| compound | space group | case | method | remark | result |
|---|---|---|---|---|---|
| gaseous GaH3(NH3) | - | name: amminetrihydridogallium | binary-encounter-Bethe (BEB) theory on Hartree-Fock orbitals with an ωB97M-V threshold | not checked against measurements | k_ion (Maxwellian electrons, kBT = 2 eV) 3e-16 m³/s; k_ion (Maxwellian electrons, kBT = 3 eV) 2.2e-15 m³/s; k_ion (Maxwellian electrons, kBT = 5 eV) 1.3e-14 m³/s; k_ion (Maxwellian electrons, kBT = 10 eV) 5.8e-14 m³/s |
| the aqueous cleavage of the B-N bond of B(OH)2-NHB(NH2)2 (a cluster model of boron nitride) by acid hydrolysis with H3O⁺ | - | 3 further explicit waters, etchant at 1 mol/L, associative path | ωB97M-V/SMD//B3LYP-D4 | this method missed its lab check | E_elec(PC) rel. to isolated reactants -107.5 kJ/mol |
| aqueous cleavage of the Si-O bond of SiH2(OSiH3)-OSiH3 (a cluster model of hydrogen silsesquioxane) by water (helped by H3PO4) | - | 3 additional explicit H₂O, etchant at 1 mol L⁻¹, alternative pathway (direct, no adduct) rather than the lowest found | ωB97M-V/C-PCM//B3LYP-D4 | this method missed its lab check | activation free energy at 25 °C (largest rise from the reactants or any earlier minimum) 95.7 kJ/mol |
| reaction Ti(N(CH3)2)(Cp)* → Ti(Cp)* + N(CH3)2* on Al-terminated γ-TiAl(110) | - | - | RPBE//rev-vdW-DF2 | may include the slab's own magnetism | forward activation barrier from the adsorbed reactant 0.92 eV |
| otherwise clean Si0.5Ge0.5(001)-(2×1) strained to the Si lattice constant (−2.0%) | - | reaction GeH2* → GeH* + H* (decomposition of an adsorbed fragment; the group's H moves to a surface Si atom that is two bonds from its site) bridging the two atoms of one dimer (Si and Si), A = 2.36 nm² per surface cell | transition-state theory on RPBE//r²SCAN+rVV10 | r2SCAN+rVV10 missed its lab check on barriers; one random arrangement of the alloy | log₁₀ of the first-order rate constant for barrier crossing at 400 °C, in s⁻¹ 8.0; log₁₀ of the first-order rate constant for barrier crossing at 600 °C, in s⁻¹ 9.2; log₁₀ of the first-order rate constant for barrier crossing at 800 °C, in s⁻¹ 10.0; log₁₀ of the first-order rate constant for barrier crossing at 1000 °C, in s⁻¹ 10.5 |
| surface reaction Ru(acac)2(ads) + H(ads) → Ru(acac)(ads) + Hacac(ads) on Ru(0001) | - | Hacac: acetylacetone (enol), acac: acetylacetonate | r²SCAN+rVV10//rev-vdW-DF2 | the same calculation in rev-vdW-DF2 missed its lab check; the saddle is only one stage's, and another may be higher; DFT didn't follow the whole path | energy barrier measured from the isolated adsorbed reactants 2.18 eV |
| hafnium(IV) silicate | I4_1/amd, tetragonal | Mn-for-Hf substitution (MnHf), ground-state structure at each charge state q | DD-r²SCAN | not checked against measurements | acceptor ionization energy (0/-) 1.73 eV; pressure coefficient of the energy separation from the VBM up to the (0/-1) level 16 meV/GPa; pressure dependence of the (0/-1) level depth below EC, d(EC − ET)/dP 8 meV/GPa |
| an interstitial N2 molecule in amorphous In-Zn oxide (In:Zn = 1:1) | - | at a site beside a void where it rests at charge 0 as an N2 molecule, with N bonded to no metal, and N bonded to no metal, Fermi level at the conduction band minimum, against N2 gas | DD-PBE0 | a learned potential made the glass; not checked against measurements; without dispersion; one site in one model | formation energy in charge state 0 1.14 eV |
| reaction SiI* + H* → HI* + Si* on Si-terminated hexagonal MoSi2(10-11) | - | - | harmonic transition-state theory on r²SCAN+rVV10//rev-vdW-DF2 | the same calculation in rev-vdW-DF2 missed its lab check on barriers; no saddle was found on the path | log10(kf/s⁻¹) at 200 °C, per site at unit coverages -5.8; log10(kf/s⁻¹) at 300 °C, per site at unit coverages -2.2; log10(kf/s⁻¹) at 400 °C, per site at unit coverages 0.3; common logarithm of the rate constant of the back reaction in s⁻¹ per site, at 300 °C and unit coverages 9.6 |
| the gas-phase reaction Hf(CH3O)3Cp + SiH3OH → Hf(OSiH3)(CH3O)3 + CpH | - | second reactant: a molecular model of a lone silanol, in its smallest model; surface modeled: silica | PBE0-D3(BJ)//ωB97X-D3(BJ) | not checked against measurements | enthalpy barrier at 298 K with respect to the free reactants on the singlet potential energy surface 35.6 kJ/mol |
| SiHI adsorbed on the Si-terminated NbSi2(10-12) surface | - | - | rev-vdW-DF2 | - | nearest-neighbor distance from adsorbate Si to surface Si 2.46 Å; d(Si_ads–Nb_surf), shortest 2.56 Å; d(H_ads–Nb_surf), shortest 1.92 Å; Si–H bond length in the adsorbate 1.74 Å; Si–I bond length in the adsorbate 2.47 Å |
| splitting of CH3C(O)2CHC(CH3)O* into co-products CH3C(CH)O* and CH3C(O)O* on the (111) face of copper | - | - | optB88-vdW//rev-vdW-DF2 | the same calculation in rev-vdW-DF2 missed its lab check | forward activation barrier from the adsorbed reactant 0.49 eV |
| gas-phase dissociative ionization e⁻ + CH2C≡CH → CH2C⁺ + CH + 2 e⁻ | - | parent molecule: propargyl radical | B2GP-PLYP-D3(BJ)//ωB97X-D3(BJ) | not checked against measurements | thermochemical onset at 0 K 18.08 eV |
| W(110) (clean surface) | - | tetrakis(dimethylamido)hafnium adsorbed on a full inhibitor layer of trimethoxy(phenyl)silane (bound by SiPh(OMe)3 → SiC9H13O3* + ½ H2; 1.3 per nm²), less one molecule per cell,, A = 1.48 nm² per cell | r²SCAN+rVV10 | not checked against measurements | non-dissociative adsorption energy (negative if bound) -2.85 eV |
| amorphous InGaZnO4 of low density (5.24 g/cm³) | - | O atom (of those within 4 Å) whose 1s level changes most at an O vacancy holding one H (charge -1; with two electrons trapped on metals) | LAK ΔSCF on r²SCAN geometries | not checked against measurements; a learned potential made the glass; without the cell's charged background, about 0.2 eV higher per unit of positive charge; some sites may ionize in a larger cell; some sites include a lasting rearrangement of the glass; most sites are probably less stable than at charge +1 | O 1s BE shift vs. the defect-free film's O mean (average of the 4 sites with 1 In, 1 Ga, and 1 Zn nearest neighbors) -0.36 eV |
| freestanding (0001)-oriented film of wurtzite ZnO (P63mc, 5 cation layers thick) | - | bare, faces named by its polarization as cut | LDA on r²SCAN+rVV10 geometries | not checked against measurements; the film left that phase as it relaxed, and what it became depends on the search | slab energy in excess of the bulk crystal divided by the total area of both surfaces 1.296 J m⁻²; energy relative to bulk wurtzite (P63mc) 292.6 meV per cation; E_vac(P+ face) − E_vac(P− face) -0.02 eV |
| Os + Pt system (two neutral atoms in free space) | - | unrestricted formalism, lowest electronic state obtained | scalar-relativistic MP2 | unlike r2SCAN's | number of unpaired electrons (nα − nβ) at r = 1 Å 2; number of unpaired electrons (nα − nβ) at r = 1.2 Å 0.00 |
| gaseous CoCp(CNMe) | - | name: (cyclopentadienyl)(methyl isocyanide)cobalt | binary-encounter-Bethe (BEB) theory on Hartree-Fock orbitals with an ωB97M-V threshold | not checked against measurements; Hartree-Fock's electronic state may differ from DFT's | k_ion (Maxwellian electrons, kBT = 2 eV) 1.2e-15 m³/s; k_ion (Maxwellian electrons, kBT = 3 eV) 6.5e-15 m³/s; k_ion (Maxwellian electrons, kBT = 5 eV) 3.1e-14 m³/s; k_ion (Maxwellian electrons, kBT = 10 eV) 1.4e-13 m³/s |
| bare TiN(100) versus amorphous SiO2 with 4.1 OH per nm² | - | initial uptake of tricarbonyl(cycloheptatriene)molybdenum after the inhibitor (dimethylamino)trimethylsilane (100 Pa; a full layer wherever it stays), at 10 Pa precursor | transition-state theory on r²SCAN+rVV10 (no better than guessing on published processes) | this method missed its lab check on sticking probabilities; first steps on ideal surfaces, not a film's selectivity; one patch of a glass that a learned potential made; the slab has a lower form; this approach missed its lab check on selectivity; uptake on SiO2 is rough; uptake on TiN(100) may be too high | log10 of the uptake rate on TiN(100) over that on SiO2 at 150 °C 26.5; log10 of the uptake rate on TiN(100) over that on SiO2 at 250 °C 22.5 |
| amorphous In-Zn-O with In:Zn = 1:3 | - | O atom (bonded to 1 In and 3 Zn at 1.95 to 2.19 Å), defect-free quenched configuration #1 | LAK on r²SCAN geometries | such values missed their lab check; a learned potential made the glass | C_Q (e²qQ/h) of ¹⁷O 2.95 MHz |
| Ga vacancy near the interface of Al2O3 on GaN(0001) | - | 6.1 Å into the GaN from interface 1 (Ga-face (0001) GaN against Al2O3), site bonded to 4 N | HSE06 | one site in one model; the defect moves or rebonds away from this site | spin-only total magnetic moment of the supercell, charge state +3 0.00 Bohr magnetons; minimum N–N distance across the vacancy (q = +3) 1.52 Å |
| gas-phase reaction ZnEt2 + H2S → ZnEt(SH) + C2H6 | - | - | CCSD(T)//PBE0-D3(BJ) | not checked against measurements; the barrier from the reactants' complex may be much higher | single-step enthalpy barrier at 298 K from separated reactants 69.6 kJ/mol |
| a-Si3N4 surface at coverages of 4.3 nm⁻² for NH2 and 4.3 nm⁻² for NH | - | Sn atom (bonded to 4 N, and to N of the surface) of intact adsorbed Sn(NMe2)4, adsorbed at a surface density of 0.86 × 10¹⁴ per cm² | PBEsol ΔSCF on r²SCAN+rVV10 geometries | not checked against measurements; one small patch, and a learned potential made the glass; the surface is metastable, as it has a lower form; partly dissociated, with a bond stretched by over 18%; a bond of the surface opens; less sure, as electrons probably drifted into a level that the hole pulls down | core-level Sn 3d5/2 binding-energy shift (relative to Sn bonded to 4 N in gaseous Sn(NMe2)4) -0.61 eV |
| the gas-phase dissociative ionization e⁻ + GeH2(OH2) → GeH2 + H2O⁺ + 2 e⁻ | - | - | PBE0-D3(BJ)//ωB97X-D3(BJ) | not checked against measurements | thermochemical onset at 0 K 12.92 eV |